Calculated properties

beta-N4Si3, P incorporated on the N sublattice, charge -1, spin 1/2, on the N site with 3 Si at a mean 1.74 Å, about C1 symmetry, nucleus: Si with 3 N at 1.75 to 1.76 Å, 1 P at 2.18 Å and 1 Si at 2.45 Å, with the most spin / PBEsol on HSE06 geometries (remark: this charge is never the stable one) / net spin on the atom (in its Voronoi cell) 0.297 electrons